crystal & space group & case & method & mean density of states in a window of roughly ±0.4 eV centred on EF [states/eV per atom] \\
\hline
HfTi5C3 & C2/m & neutral C vacancy (site 2 of 4), 36-atom cell & r²SCAN+SOC & 0.684 \\